Simulation summary

Al12GaZn3 (P4/mmm), point defect V_Al (q = 0) (site 3 of 5), 32-atom cell
functional: DFT-PBEsol
mean density of states in a window of roughly ±0.4 eV centred on E_F: 0.392 states/eV per atom

Mo2TaVW4 (P-4m2), point defect Vac_W (q = 0) (site 3 of 3), 32-atom cell
functional: DFT-r2SCAN
mean density of states in a window of roughly ±0.4 eV centred on E_F: 0.573 states/eV per atom

N5Ti6 (C2/m), point defect N_i (q = 0), 33-atom cell
functional: DFT-r2SCAN
mean density of states in a window of roughly ±0.4 eV centred on E_F: 0.415 states/eV per atom

GePt2Y (P63/mmc), point defect Ge_Y (q = 0), 32-atom cell
functional: DFT-r2SCAN
mean density of states in a window of roughly ±0.4 eV centred on E_F: 0.372 states/eV per atom

Co2CuNb2 (P4/mbm)
functional: DFT-PBEsol
mean density of states in a window of roughly ±0.4 eV centred on E_F: 0.861 states/eV per atom
polycrystalline shear modulus in the Voigt-Reuss-Hill approximation: 67.12 GPa
Hill Young's modulus E_H: 181.9 GPa
stiffness matrix element C11: 266.4 GPa
stiffness matrix element C12: 160.4 GPa
stiffness matrix element C13: 191.6 GPa

AuIn2Pt11Sc2 (I4/mmm)
functional: vdW-DF2
mean density of states in a window of roughly ±0.4 eV centred on E_F: 0.643 states/eV per atom

Zr4CoIrPt2Cu4Al4 (I-42m)
functional: r2SCAN+rVV10
mean density of states in a window of roughly ±0.4 eV centred on E_F: 0.504 states/eV per atom
mixing energy relative to Zr2IrPtCu2Al2 and Zr2CoPtCu2Al2 in the P-4m2 structure: -3.027 meV per atom

ScCo4Al8 (I4/mmm), neutral Sc-on-Co antisite, 26-atom cell
functional: r2SCAN+rVV10
mean density of states in a window of roughly ±0.4 eV centred on E_F: 0.510 states/eV per atom

Ca2PtRh3 (R-3m), point defect Ni_Rh, 1 in 12
functional: DFT-PBEsol
mean density of states in a window of roughly ±0.4 eV centred on E_F: 0.820 states/eV per atom

InPtRh2 (I4/mmm), point defect In_Pt (q = 0), 32-atom cell
functional: v2-sregTM
mean density of states in a window of roughly ±0.4 eV centred on E_F: 0.955 states/eV per atom

ordered GeS0.5Se0.5 (P3m1), point defect Sb_Se, 1 in 9
functional: r2SCAN+rVV10
mean density of states in a window of roughly ±0.4 eV centred on E_F: 0.098 states/eV per atom

IrCuZn6 (Pmm2), Ni substituting for Cu, 1 in 4
functional: BEEF-vdW
mean density of states in a window of roughly ±0.4 eV centred on E_F: 0.303 states/eV per atom

Ba7ZrCa4Au4 (Fmm2), close pair
functional: DFT-HSE06
mean density of states in a window of roughly ±0.4 eV centred on E_F: 0.829 states/eV per atom

CrIrO8Sc2 (Cmmm), point defect Ir_Sc (q = 0), 24-atom cell
functional: DFT-HSE06
mean density of states in a window of roughly ±0.4 eV centred on E_F: 0.055 states/eV per atom
spin polarization P close to the Fermi level: 31.81 %
total spin magnetic moment of the cell: 4 μB
largest local magnetic moment (spin contribution): 1.919 μB

Cu3Zr5 (P4/mmm), point defect V_Zr (q = 0) (site 3 of 3), 32-atom cell
functional: DFT-HSE06
mean density of states in a window of roughly ±0.4 eV centred on E_F: 0.781 states/eV per atom

MoO12W4 (I4/mmm)
functional: DFT-HSE06
mean density of states in a window of roughly ±0.4 eV centred on E_F: 0.236 states/eV per atom
spin polarization P close to the Fermi level: 12.70 %
largest local magnetic moment (spin contribution): 0.965 μB

Cu3Ga4IrSr2 (P-4m2), point defect Cu_Ga (q = 0) (site 3 of 3), 30-atom cell
functional: DFT-r2SCAN
mean density of states in a window of roughly ±0.4 eV centred on E_F: 0.461 states/eV per atom

rhombohedral B2Mo, point defect Cl_B (site 2 of 2), 1 in 16
functional: DFT-HSE06
mean density of states in a window of roughly ±0.4 eV centred on E_F: 0.210 states/eV per atom

MoSi2-type PdTi2 (I4/mmm), point defect Pt_Pd, 5.56% Pt
functional: DFT-HSE06
mean density of states in a window of roughly ±0.4 eV centred on E_F: 0.500 states/eV per atom

Sr3SbO6 (R-3), Hf substituting for Sr (site 1 of 2), 1 in 12
functional: DFT (LDA)
mean density of states in a window of roughly ±0.4 eV centred on E_F: 0.571 states/eV per atom

PdPtSi (Pnma)
functional: SG4
mean density of states in a window of roughly ±0.4 eV centred on E_F: 0.188 states/eV per atom

MgLaNi4 (F-43m), Cd substituting for Mg, 1 in 4
functional: DFT (LDA)
mean density of states in a window of roughly ±0.4 eV centred on E_F: 0.840 states/eV per atom

HfTa2AlC2 (P63/mmc)
functional: r2SCAN+SOC
mean density of states in a window of roughly ±0.4 eV centred on E_F: 0.258 states/eV per atom

H3Pu (P-3m1), point defect Hf_Pu, 1 in 12
functional: DFT-r2SCAN
mean density of states in a window of roughly ±0.4 eV centred on E_F: 0.320 states/eV per atom
spin polarization P close to the Fermi level: -8.15 %
total spin magnetic moment of the cell: 4.673 μB
largest local magnetic moment (spin contribution): 4.957 μB

Al5Rh4Ti (P4/mmm)
functional: r2SCAN+SOC
mean density of states in a window of roughly ±0.4 eV centred on E_F: 0.349 states/eV per atom

CoNi2RuSi8 (I4/mmm), point defect Ni_Si (q = 0) (site 2 of 2), 24-atom cell
functional: DFT-PBEsol
remark: doubtful: it relaxed to a cell whose proportions differ from the given one's by over 8%
mean density of states in a window of roughly ±0.4 eV centred on E_F: 0.398 states/eV per atom

C3NTi3V (R3m), point defect C_N (q = 0), 32-atom cell
functional: HISS
mean density of states in a window of roughly ±0.4 eV centred on E_F: 0.205 states/eV per atom

Hf2TiSe2Te4, Bi substituting for Te (next to 3 Hf) in a sheet, 1 in 12
functional: WC
mean density of states in a window of roughly ±0.4 eV centred on E_F: 0.368 states/eV per atom

MoS3SeTi (R3m), point defect O_i (q = 0), 24-atom cell
functional: r2SCAN+D3(BJ)
mean density of states in a window of roughly ±0.4 eV centred on E_F: 0.176 states/eV per atom

B2 SbU, point defect Bi_Sb, 1 in 16
functional: MGGAC
mean density of states in a window of roughly ±0.4 eV centred on E_F: 1.139 states/eV per atom
spin polarization P close to the Fermi level: 76.05 %
total spin magnetic moment of the cell: 48.31 μB
largest local magnetic moment (spin contribution): 2.880 μB

Fe3Hf2V3W2Zr2 (R3m)
functional: DFT-PBEsol
mean density of states in a window of roughly ±0.4 eV centred on E_F: 1.175 states/eV per atom
spin polarization P close to the Fermi level: -6.76 %
largest local magnetic moment (spin contribution): 0.946 μB
mixing energy relative to Zr4V3Fe3W2 and Hf4V3Fe3W2 in the R-3m structure: 0.406 meV per atom

Mo8Pt3W (P2/m)
functional: HSE03
mean density of states in a window of roughly ±0.4 eV centred on E_F: 0.703 states/eV per atom